| Formula | Symmetry | Theory | Result |
|---|---|---|---|
| tetragonal InZr | I4_1/amd, no. 141 | DFT-r2SCAN | absorption cross section per unit volume of a small sphere in water from 400 to 700 nm 14 μm²/μm³; absorption cross section per unit volume of a small sphere in water from 700 to 1350 nm 4.7 μm²/μm³ |
| monoclinic UCs2O2Cl4 | C2/m, no. 12 | r2SCAN+rVV10 shifted to the HSE06 gap | optical absorption edge at 1 μm⁻¹ (direct transitions only) 4.35 eV; calculated E_onset − E_g 0.18 eV; optical absorption edge at 10 μm⁻¹ (direct transitions only) 4.50 eV; direct optical absorption coefficient α at λ = 589 nm 0.00 per μm; theoretical maximum power conversion efficiency of a 0.5 μm thick solar cell from direct absorption 0.0 % |
| monoclinic Mn2Sr5N6 | C2/c, no. 15 | DFT-r2SCAN | average manganese spin moment with its induced spin polarisation included 2 Bohr magnetons |
| AgIrO4 | P-1 | DFT-HSE06 | calculated electronic band gap 0.77 eV |
| monoclinic NpKN2 | C2/m, no. 12 | DFT-r2SCAN | cell volume per atom 17.5 A^3/atom |
| orthorhombic Al5AgPtSr | Imm2, no. 44 | DFT-r2SCAN | average volume of strontium atoms by Bader partitioning 18.9 Å3; average volume of platinum atoms by Bader partitioning 38.9 Å3; average volume of silver atoms by Bader partitioning 31.6 Å3; average volume of aluminum atoms by Bader partitioning 13.0 Å3 |
| triclinic C16H14Br2S2 | P1, no. 1 | r2SCAN+rVV10 | average volume of carbon atoms by Bader partitioning 9.6 Å3; average volume of hydrogen atoms by Bader partitioning 6.5 Å3; average volume of sulfur atoms by Bader partitioning 26.4 Å3; average volume of bromine atoms by Bader partitioning 34.6 Å3 |
| tetragonal NbNaK2OF5 | I4mm, no. 107 | r2SCAN shifted to the HSE06 gap | ordinary refractive index at 589 nm 1.48; n_c(589 nm) 1.60 |
| tetragonal ordered Sc3In0.25Al0.75 | P4/mmm, no. 123 | DFT-r2SCAN | average partial charge on indium by Bader partitioning -2.40 e; average partial charge on aluminum by Bader partitioning -2.38 e |
| rhombohedral Au2AgMg4 | R-3m, no. 166 | DFT-r2SCAN | E_form -0.47 eV/atom |
| northupite (Na3MgC2O6Cl) | - | DFT-r2SCAN | conduction-band density-of-states effective mass 0.59 m_e; conduction band effective density of states N_c at 300 K 1.1e+19 cm^-3; energy separation between the two lowest conduction bands 0.84 eV; hole effective mass m_h* 16 m_e; m_h* (DOS) 24 m_e; effective density of states for holes at T = 300 K 2.9e+21 cm^-3 |
| trigonal Np2BiTl3O9 | P-3m1, no. 164 | r2SCAN+U | Np–O nearest-neighbor distance 2.02 Å; Bi–O nearest-neighbor distance 2.34 Å; Tl–O nearest-neighbor distance 3.04 Å |
| triclinic LiNiS2O8 | P1, no. 1 | r2SCAN+U | S–O nearest-neighbor distance 1.44 Å; Li–O nearest-neighbor distance 1.87 Å; Ni–O nearest-neighbor distance 1.94 Å |
| orthorhombic CuRuMg4La2 | Amm2, no. 38 | DFT-r2SCAN | absorption cross section per unit volume of a small sphere in water from 400 to 700 nm 21 μm²/μm³; absorption cross section per unit volume of a small sphere in water from 700 to 1350 nm 5.6 μm²/μm³ |
| Ba3WO6 | P1 | DFT-HSE06 | calculated smallest direct band-gap energy E_g,dir 4.36 eV; calculated SOC-corrected band gap 4.33 eV; calculated direct gap E_g,dir with spin-orbit coupling included 4.33 eV |
| monoclinic La2BaTeO7 | P2_1/c, no. 14 | DFT-r2SCAN | Te–O nearest-neighbor distance 1.91 Å; La–O nearest-neighbor distance 2.36 Å; Ba–O nearest-neighbor distance 2.68 Å |